DFT results

r²SCAN molecular dynamics predicts that the recoil ejection of AlO from the surface of clean Al(111) + 3.6 O/nm² (outward-normal kick to the whole AlO group incl. shared ligands, 6 Al-Al, 1 Al-O and 2 O-Al bonds to the surface, Al 0.61 Å below the highest atom, 0.83 nm² cell, 0 K) (remark: not checked against measurements) has an estimated outward kinetic energy of the ejected AlO after a recoil of 12.33 eV of 0.74 eV, an estimated outward kinetic energy of the ejected AlO after a recoil of 12.7 eV of 1.96 eV and an estimated outward kinetic energy of the ejected AlO after a recoil of 14.2 eV of 4.73 eV.